AuP (gold phosphide) [Cmcm] was studied in DFT (r2SCAN), where its volume equals 22.8 Å³/atom.
Within r2SCANh, Mn$_{2}$TlAsTe [I4mm] is found to have a volume of 27.0 Å³/atom.
double perovskite Sr$_{2}$CrSbO$_{6}$ [C2/m] was studied in r2SCAN+U, where its volume equals 12.2 Å³/atom.
niobium diboride [P6$_{3}$/mmc] was studied in DFT (r2SCAN), where its volume equals 10.5 Å³/atom.